DFT results

[r2SCAN molecular dynamics] initially bare TiN(100), then modified (N replaced by 3 Cl: 2.8 per nm²), recoil ejection of Ti from the surface, kick along the outward normal to the Ti atom, which has 1 Ti-N and 4 Ti-Cl bonds to the surface and lies 0.48 Å below the highest atom, 0.71 nm² cell at 0 K, one trajectory after a recoil of 9.7 eV: force pulling the Ti atom back toward the surface at 8.67 fs = 2.49 eV/Å, force pulling the Ti atom back toward the surface at 18.09 fs = 1.38 eV/Å, force pulling the Ti atom back toward the surface at 26.35 fs = 2.50 eV/Å, force pulling the Ti atom back toward the surface at 37.24 fs = 3.91 eV/Å, force pulling the Ti atom back toward the surface at 50.48 fs = 2.81 eV/Å, force pulling the Ti atom back toward the surface at 64.02 fs = 1.95 eV/Å